Calculated properties

[HSE06] Au3Ga2Al, slab model of the (001) surface, film thickness ca. 10 Å, Miller indices {001} in the underlying tetragonal lattice, Pt substitution at the outermost Au positions: calculated bandgap energy = 0.00 eV
[HSE06] Ba2Zn2SeS3 (space group Pm): calculated bandgap energy = 3.26 eV